With r2SCAN+rVV10, we obtain for Cs2Tl2IrO4 (space group C2/m) an E_hull of 51 meV per atom, a cohesion energy of 3.88 eV/atom, a mass density of 7.66 g/cc and a formation energy E_f calculated with spin–orbit coupling (SOC) of -1.047 eV/atom. Calculations on K3AcOs2O9 (space group P-3m1) with r2SCAN yield a calculated energy band gap of 0.00 eV. With r2SCAN, we obtain for PdSeS (space group C2/m, monoclinic) a principal component of the electric field gradient at the selenium site of 36.0 ×10²¹ V/m², a (V_xx − V_yy)/V_zz at the Se site of 0.05, a principal component of the electric field gradient at the sulfur site of 18.5 ×10²¹ V/m², a (V_xx − V_yy)/V_zz at the S site of 0.21, a S quadrupolar coupling magnitude of 31.0 MHz and a frequency of the uppermost S NQR line of 15.6 MHz. Calculations on GeBr4 (space group P2_1/c, monoclinic) with r2SCAN+rVV10 yield a mean atoms-in-molecules (AIM) basin volume for Ge of 13.0 Å3 and a mean atoms-in-molecules (AIM) basin volume for Br of 38.5 Å3.